Formula, Case, Theory, Remark, "200 °C forward rate constant per site at unit coverages, log10(k/s⁻¹)", "300 °C forward rate constant per site at unit coverages, log10(k/s⁻¹)", "400 °C forward rate constant per site at unit coverages, log10(k/s⁻¹)"
"step Rh(1,5-COD)(Cp)* + O* ⟶ Rh(cyclo[CH2CH2CHCHCH2CHCHCH])(Cp)* + OH* on the (100) surface of Rh", "cod: 1,5-cyclooctadiene", harmonic transition-state theory on rev-vdW-DF2, "this method missed its lab check on barriers; a lower path, on which other bonds change too, may exist", -2.3, 0.3, 2.2